## MnRh5In4 [P4/mmm]
GGA-PBEsol results
v_t (polycrystal): 2.423 km/s
Debye temperature derived from elastic moduli: 323.6 K

## Li4V4Os4Sn3Pb [P-43m]
PET-MAD-S 1.6+D3(BJ) (machine-learned potential) results
v_t (polycrystal): 1.613 km/s
Debye temperature derived from elastic moduli: 222.0 K

## BeZn3Te2S2 [Cmm2]
GGA-PBEsol results
v_t (polycrystal): 2.537 km/s
Debye temperature derived from elastic moduli: 301.0 K

## Ta8Rh2GaSn [P422]
GGA-PBEsol results
v_t (polycrystal): 2.011 km/s
Debye temperature derived from elastic moduli: 261.2 K

## Cu2Cd3HgGa2Se8 [C2]
PET-OMat-S (machine-learned potential) results
v_t (polycrystal): 1.871 km/s
Debye temperature derived from elastic moduli: 210.3 K

## HfSc3Ge4Sb4 [I4mm]
PET-OMAD-S (machine-learned potential) results
v_t (polycrystal): 2.687 km/s
Debye temperature derived from elastic moduli: 323.5 K

## Ti2CuAl3 [P63/mmc]
GGA-PBEsol results
v_t (polycrystal): 4.590 km/s
Debye temperature derived from elastic moduli: 613.6 K

## HfZrSiGeO8 [I-4m2]
GGA-PBEsol results
v_t (polycrystal): 3.955 km/s
Debye temperature derived from elastic moduli: 588.1 K

## VFe4Pt5 [P4/mmm]
GGA-PBEsol results
v_t (polycrystal): 2.762 km/s
Debye temperature derived from elastic moduli: 385.3 K

## Mn3CuFe2Ge6 [C2/m]
PET-OMat-S (machine-learned potential) results
v_t (polycrystal): 3.232 km/s
Debye temperature derived from elastic moduli: 433.9 K

## Ir4Rh6Ni3Pt [P1]
PET-OMat-S (machine-learned potential) results
v_t (polycrystal): 2.933 km/s
Debye temperature derived from elastic moduli: 407.2 K

## Zn3Hg5Se4Te4 [P1]
Stillinger-Weber (force field) results
v_t (polycrystal): 1.638 km/s
Debye temperature derived from elastic moduli: 178.7 K